Simulation summary

CuGe$_{2}$As$_{3}$ (#9)
functional: optB86b-vdW
remark: doubtful: it includes the strain energy of another functional's geometry
formation energy: 0.00 eV per atom

Au$_{2}$CdSnSeTe$_{3}$ (#8)
functional: AM05
formation energy: -0.15 eV per atom

Sc2TaNbO8 (P-1)
functional: HSE06
formation energy: -3.26 eV per atom

full-Heusler MnRh$_{2}$Sb (#225)
functional: HSE06
formation energy: -0.72 eV per atom

CaHfIrAl (#216)
functional: SCAN
formation energy: -0.56 eV per atom

Ga$_{4}$Se$_{5}$S (#8)
functional: PET-MAD-S 1.6 (machine-learned potential)
formation energy: -0.71 eV per atom

Zr$_{2}$VCN$_{2}$ (#8)
functional: BLYP
remark: doubtful: it includes the strain energy of another functional's geometry
formation energy: -0.98 eV per atom

TaTi$_{2}$AlB (#123)
functional: RPA@r2SCAN
formation energy: -0.30 eV per atom